When a sheet of Bi2Se3 is calculated with revPBE+D3(BJ), the E_vac − E_VBM is 5.5 eV.
We ran DFT-PBE on HfN4VZr2 (Pmm2) (without spin polarization) and found that its theoretical energy gap is 0.0 eV.